DFT results

When BaZrO₂I₂ (space group P4mm) is calculated with SevenNet-0+D3(BJ) (machine-learned potential), the lowest ω_opt(Γ) (< 0 if imaginary) is 43.63 1/cm.
We ran MACE-MPA-0 (machine-learned potential) on In2GaAlO6 (space group Cm) and found that its lowest ω_opt(Γ) (< 0 if imaginary) is 63.46 1/cm.
We ran rigid-ion Morse (force field) on tetragonal GeO₂ (uniaxially strained by -3.6% along [001]) and found that its lowest ω_opt(Γ) (< 0 if imaginary) is 234.7 1/cm.
We ran DFT (PBE) on MgCdS2 (space group P3m1) and found that its lowest ω_opt(Γ) (< 0 if imaginary) is 64.57 1/cm, its mean electronic dielectric constant ε∞ is 4.896 and its directionally averaged long-wavelength refractive index is 2.213.